When a freestanding sheet of PtS₂Cl₂ (C2/m, no. 12) (2-layer-thick film) is calculated with rVV10, the electron affinity χ is 6.3 eV. We ran hybrid DFT (HSE06) on Al_{Ni} (next to 6 Cu and 6 Ni) in Cu₂NiCo (P3m1, no. 156) (25% Al doping) and found that its density of states within about 0.4 eV of the Fermi energy is 0.285 states/eV per atom, its spin polarization around the Fermi energy is -18.45 %, its cell spin magnetic moment is 11.05 μ_B and its largest local spin magnetic moment μ_spin is 2.193 μ_B. We ran hybrid DFT (HSE06) on Se substituting for S (site 2 of 2) in HfZr3S6 (C2/m) (1 in 18) (remark: doubtful: the cells may differ in a second way, such as a distortion that only some of them made, so their differences needn't come from the stated change) and found that its ΔE_sub is 0.2 eV. We ran DFT (r2SCAN) on Li_{Ni} in nickel aluminum oxide (NiAl₂O₄) (I4₁/amd, no. 141) (site fraction 1/4) and found that its spin polarization around the Fermi energy is -99.70 % and its cell spin magnetic moment is 7 μ_B.